We ran LAK on r²SCAN geometries on a Zn atom (bonded to 3 O; 3.17 Å from the defect) at an O vacancy holding one H (charge +1; as H on metal; the missing O was bonded to 1 In, 1 Ga and 1 Zn; nearest metals Ga at 1.8 Å, Zn at 1.9 Å, In at 2.2 Å, Zn at 3.2 Å and Ga at 3.2 Å) in a-InGaZnO₄ cooled at a rate of 270 × 10¹² K/s (remark: such values missed their lab check; a learned potential made the glass) and found that its zinc-67 quadrupolar coupling C_Q is 47.3 MHz.